Calculated properties

A substitutional tin impurity at the antimony site (Sn_Sb) in ordered InP0.5Sb0.5 in R3m, rhombohedral (1-in-7 replacement) was studied in DFT-PBE, where its electronic DOS in a window of about ±0.4 eV centered on the Fermi energy equals 0.134 states/eV per atom.
Ti3CoNi2GeSi2 in Pm, monoclinic was studied in DFT-r2SCAN, where its electronic DOS in a window of about ±0.4 eV centered on the Fermi energy equals 0.655 states/eV per atom.
Within DFT-PBE, ordered YZn0.5Hg0.5 in Fm-3m, cubic is found to have an electronic DOS in a window of about ±0.4 eV centered on the Fermi energy of 0.920 states/eV per atom, a direction-averaged Drude plasma frequency of 3.673 eV, a product of resistivity and electron mean free path, averaged over directions of 13.63 10⁻¹⁶ Ω m² and a mixing enthalpy with respect to Pm-3m YZn and Pm-3m YHg of 10.91 meV per atom.
Hf3W3C5 in Cm, monoclinic was studied in DFT-r2SCAN, where its electronic DOS in a window of about ±0.4 eV centered on the Fermi energy equals 0.346 states/eV per atom.
Within DFT-PBEsol, a neutral O interstitial in MgCu2 in Fd-3m (24-atom cell) is found to have an electronic DOS in a window of about ±0.4 eV centered on the Fermi energy of 0.321 states/eV per atom.
Neutral nitrogen in an interstitial position (N_i) in hexagonal VB2 (24-atom supercell) was studied in SCAN, where its electronic DOS in a window of about ±0.4 eV centered on the Fermi energy equals 0.365 states/eV per atom.
A substitutional arsenic impurity at the selenium site (As_Se) (site 1 of 3) in Ti2ZrS3Se3 in P3m1, trigonal (doped with 8.33% arsenic) was studied in DFT (LDA), where its electronic DOS in a window of about ±0.4 eV centered on the Fermi energy equals 0.315 states/eV per atom.
SnGe7 in R3m was studied in DFT-PBE, where its electronic DOS in a window of about ±0.4 eV centered on the Fermi energy equals 0.068 states/eV per atom.
Within rev-vdW-DF2, Sb substituting for S in Pt3S2Se4 in C2/m (1 in 6) (remark: doubtful: the average over energy may be far from the value at the Fermi level itself, and can even change the other way) is found to have an electronic DOS in a window of about ±0.4 eV centered on the Fermi energy of 0.216 states/eV per atom.
Within DFT-PBE, a neutral lutetium-on-cobalt antisite defect (Lu_Co) in LuCoMnSi2 in I-4m2, tetragonal (25-atom supercell) (remark: doubtful) is found to have an electronic DOS in a window of about ±0.4 eV centered on the Fermi energy of 0.726 states/eV per atom, a spin polarization around the Fermi energy of -22.56 %, a net spin magnetization integrated over the cell of 8.156 μB and a largest atomic spin magnetic moment of 1.951 μB.
A neutral lithium vacancy (V_Li) in layered LiTiO2 in R-3m, rhombohedral (28-atom supercell) was studied in DFT-r2SCAN, where its electronic DOS in a window of about ±0.4 eV centered on the Fermi energy equals 0.418 states/eV per atom.
Within DFT-PBEsol, Pb substituting for Al in Fe2AlO4 spinel in Fd-3m (1 in 4) (remark: doubtful) is found to have an electronic DOS in a window of about ±0.4 eV centered on the Fermi energy of 0.552 states/eV per atom.
WHf3Se8 in Pmm2, orthorhombic was studied in rev-vdW-DF2, where its electronic DOS in a window of about ±0.4 eV centered on the Fermi energy equals 0.397 states/eV per atom.
Ti3AlC2 in P63/mmc was studied in DFT (LDA), where its electronic DOS in a window of about ±0.4 eV centered on the Fermi energy equals 0.330 states/eV per atom.
A substitutional magnesium impurity at the titanium site (Mg_Ti) in HfZrTi2Si8 in Cm, monoclinic (1-in-4 replacement) was studied in DFT (LDA), where its electronic DOS in a window of about ±0.4 eV centered on the Fermi energy equals 0.259 states/eV per atom.
Within RPBE+D3, Si4GeC3 in P-43m, cubic (remark: doubtful) is found to have an electronic DOS in a window of about ±0.4 eV centered on the Fermi energy of 0.118 states/eV per atom.
Within DFT-PBEsol, a substitutional iodine impurity at the tellurium site (I_Te) (3-fold site) in a sheet of GeIn2Te4 (1-in-16 replacement) is found to have an electronic DOS in a window of about ±0.4 eV centered on the Fermi energy of 0.251 states/eV per atom.
ordered W0.5Mo0.5N in P6_3/mmc, hexagonal was studied in DFT-PBEsol (remark: doubtful: the average over energy may be far from the value at the Fermi level itself, and can even change the other way), where its electronic DOS in a window of about ±0.4 eV centered on the Fermi energy equals 0.385 states/eV per atom.
A substitutional lead impurity at the arsenic site (Pb_As) (next to 3 Ca and 6 Cd) in Ca2Cd2AlAs in P-6, hexagonal (1-in-6 replacement) was studied in DFT-PBEsol, where its electronic DOS in a window of about ±0.4 eV centered on the Fermi energy equals 0.274 states/eV per atom.
A neutral vanadium vacancy (Vac_V) (site 2 of 2) in W2V2S5Te3 in Cm, monoclinic (24-atom supercell) was studied in PBE+D3(BJ), where its electronic DOS in a window of about ±0.4 eV centered on the Fermi energy equals 0.517 states/eV per atom.
Within revTPSS, a substitutional gallium impurity at the silicon site (Ga_Si) (next to 3 Ge, 2 Si and 5 W) in ordered WGe0.5Si1.5 in Fdd2, orthorhombic (1-in-12 replacement) is found to have an electronic DOS in a window of about ±0.4 eV centered on the Fermi energy of 0.187 states/eV per atom.
Be3La2As4 in P-6m2, hexagonal was studied in DFT-PBEsol, where its electronic DOS in a window of about ±0.4 eV centered on the Fermi energy equals 0.214 states/eV per atom, its modulus of rigidity (Hill average) equals 28.24 GPa, its aggregate Young's modulus Y (VRH) equals 73.66 GPa, its elastic stiffness constant C11 equals 110.9 GPa, its elastic stiffness constant C12 equals 57.56 GPa and its elastic stiffness constant C13 equals 32.45 GPa.
PdSe2 in Pa-3, cubic was studied in PW91, where its electronic DOS in a window of about ±0.4 eV centered on the Fermi energy equals 0.569 states/eV per atom.
Within revPBE, a substitutional nickel impurity at the beryllium site (Ni_Be) (4-fold site) in CaBe2Ge2 in Cmme, orthorhombic (1-in-12 replacement) is found to have an electronic DOS in a window of about ±0.4 eV centered on the Fermi energy of 0.231 states/eV per atom.